Sc₂RuAg₃ (P4/mmm, no. 123), (001) surface, terminated by a half-occupied layer of Ag over Ag and Sc; r²SCAN; mean in-plane tensile surface stress: 1.3 N/m
MnNb₂Se₄ (C2/m, no. 12), (401̄) surface, terminated by a half-occupied layer of Se over a half-occupied layer of Mn, a half-occupied layer of Nb, a half-occupied layer of Se, a half-occupied layer of Se, a half-occupied layer of Nb, Se, a half-occupied layer of Mn, a half-occupied layer of Se and Nb; r²SCAN; γ_surf: 0.6 J m-2
LaRhAl₆ (P4/mmm, no. 123), (001) surface, terminated by La over Al and, on the other side, terminated by Al over 2 Al; r²SCAN; averaged surface energy E_surf: 1.42 J m-2; mean tensile surface stress averaged over in-plane directions: 0.9 N/m
Zn₂SnGeP₄ (I4̄, no. 82), (001) surface, terminated by a half-occupied layer of P over ZnSn, from the bulk band edges; HSE; ionization potential (IP): 5.7 eV